Computed values

Au3 Bi1 Sr2 (space group P21/m, no. 11); r2SCAN, from the optical spectrum; intraband plasma frequency 3.06 eV
As2 Pt6 Sr1 (space group Pa-3, no. 205), wavelength: 532, thickness: 10; PBEsol, from the optical spectrum; intraband plasma frequency 1.75 eV
GdFeO3-type BiMnO3; r2SCAN+rVV10, from the optical spectrum; intraband plasma frequency 2.72 eV
Al7 Ca3 Cu2 (space group R-3m, no. 166); r2SCAN, from the optical spectrum; intraband plasma frequency 4.72 eV
Hg1 Nd4 Te3 (space group Cmmm, no. 65); r2SCAN, from the optical spectrum; intraband plasma frequency 2.38 eV
N2 Ta1 Zr1 (space group P4/mmm, no. 123); r2SCAN, from the optical spectrum; intraband plasma frequency 9.86 eV
Mo1 W4 (space group I4/m, no. 87); r2SCAN, from the optical spectrum; intraband plasma frequency 7.34 eV
Be1 Mo1 Ru1 (space group Pnma, no. 62); r2SCAN+rVV10, from the optical spectrum; intraband plasma frequency 2.60 eV
Cs3Au6Tl5 (space group Immm); r2SCAN, from the optical spectrum; intraband plasma frequency 3.06 eV
B2 Ir3 Sc1 (space group P-62m, no. 189); r2SCAN, from the optical spectrum; intraband plasma frequency 3.57 eV
Hf5 Sn4 (space group P63/mcm, no. 193); r2SCAN, from the optical spectrum; intraband plasma frequency 3.15 eV
La2 P1 Se1 (space group R-3m, no. 166); r2SCAN, from the optical spectrum; intraband plasma frequency 4.01 eV